Computed values

| Compound | Case | Method | Remark | Result |
|---|---|---|---|---|
| bilayer of α-In2Se3-type Al2Te3 (fourfold side down) on α-In2Se3-type Al2Te3 (fourfold side up) midway between AcBbA BaAcB and AcBbA CbBaC stacking | stacking sequence read from the bottom up, capital letters denote anions | HSE06-D3(BJ) on r2SCAN+rVV10 geometries | not checked against measurements; sensitive to the layer spacing, which this method didn't relax | energy relative to AcBbA BaAcB stacking 27.92 meV per unit cell |
| SiO2/Si(001) (model 2) | Si dangling bond (backed by three Si, a centre of the Pb family) near the interface, 1.2 Å into the Si from interface 2, total charge 0, reaction: Si-H + NH3 → Si-NH2 + H2 | r2SCAN+rVV10 + transition-state theory with a kT/h prefactor | one path at one site in one model; the bonds that change differ from those named; the products have a lower arrangement; not checked against measurements | log10(k_rev/s⁻¹) with zero-point energy correction at 125 °C 6.0; log10(k_rev/s⁻¹) with zero-point energy correction at 400 °C 9.1 |